DFT results

Si_C near the interface of SiO2 on polar 4H-SiC faces, structure model 3, 4H-SiC(0001)/SiO2, Si face, interface 1, 6.4 Å inside the SiC, site coordination 4 Si | TASK (remark: one site in one model; one charge is only metastable; the same calculation in HSE06 missed its lab check) | (+2/+1) charge transition level above the VBM of 4H-SiC: -0.39 eV
hydrogenated amorphous silicon carbide (SiC:H) with 42% H (modelled as Si40C44H60), reaction Si-Si + HBr → Si-Br + H-Si of one molecule with one Si-Si bond, at one 2.31 Å bond picked as typical, with the attacked Si bonded to 1 H, 2 C and 1 Si, and the leaving Si to 2 C and 2 Si at angles of 103°, 113° and 114° to the bond | PBE0-D3(BJ) on r2SCAN+rVV10 geometries (remark: the same calculation in r2SCAN+rVV10 missed its lab check on reaction energies; the glass is a bond-switching model) | E(product) − E(empty glass) − E(free molecule): 0.60 eV
bare (10-10) surface of AlN, ordered monolayer of the amine C12H27N (R-NH2 → RNH2*, R = dodecyl), surface density 4.32 molecules per nm², 2 in each cell | rev-vdW-DF2 (remark: this kind of calculation missed its lab check; protons moved, so the layer isn't quite the equation's product) | height of the monolayer's topmost atom above that of the uncoated surface, excluding hydrogen atoms: 13.3 Å
aqueous oxidation of the Si-C bond in SiF3-CH2SiH3, a cluster model of SiC or SiCO, by peracetic acid, multistep oxidation in 1 M etchant with 3 extra explicit solvent waters | r2SCAN-D4/SMD//B3LYP-D4 (remark: this method missed its lab check; the change with temperature is unreliable) | lg(k/s⁻¹) per bond from Eyring theory at 80 °C and c(etchant) = 1 mol/L: 0.2